DFT results

HSE06 hybrid DFT predicts that Li6ZnBr8 (space group Fm-3m, cubic) has a calculated bandgap of 4.7 eV.
r2SCAN meta-GGA predicts that Ag8OF6 (space group R-3, rhombohedral) has an Ag-4d N(E_F) per eV per Ag atom of 0.078, an O-2p N(E_F) per eV per O atom of 0.26 and a F-2p N(E_F) per eV per F atom of 0.024.
HSE06 hybrid DFT predicts that Ni6GeSe2 (space group I4mm, tetragonal) has a largest magnitude of the magnetisation integrated over one Ni-centred atomic sphere of 0.94 Bohr magnetons and a largest magnitude of the magnetisation integrated over one Se-centred atomic sphere of 0.11 Bohr magnetons.
HSE06 hybrid DFT gives Ra2ThS4 (space group Pbam) a calculated bandgap of 3.5 eV.
r2SCAN meta-GGA predicts that Y3Zn2Si4 (space group C2/m, monoclinic) has a bulk modulus K of 97 GPa.
r2SCAN meta-GGA gives Hf2MoZn2 (space group Cmmm) an absolute value of the nuclear quadrupole coupling constant of molybdenum of 1.56 MHz, a position of the highest-frequency peak in the molybdenum NQR spectrum of 0.467 MHz, a principal component of the electric field gradient at the zinc site of 6.27 ×10²¹ V/m², a quadrupole asymmetry parameter for zinc of 0.69, an absolute value of the nuclear quadrupole coupling constant of zinc of 18.5 MHz and a position of the highest-frequency peak in the zinc NQR spectrum of 5.15 MHz.
r2SCAN meta-GGA gives Nb14AlSn (space group P4/mmm, tetragonal) a stiffness matrix element C11 of 225 GPa, a stiffness matrix element C12 of 149 GPa, a stiffness matrix element C13 of 130 GPa, a stiffness matrix element C33 of 242 GPa, a stiffness matrix element C44 of 29.3 GPa and a stiffness matrix element C66 of 52.2 GPa.
r2SCAN meta-GGA predicts that MgCd3O4 (space group P-43m) has a shear modulus μ of 22.3 GPa, a modulus of elasticity of 62.7 GPa, a transverse contraction ratio of 0.41, a theoretical density of 5.87 g/cm^3, a bulk modulus under hydrostatic loading of 111 GPa and a universal anisotropic index of 2.4.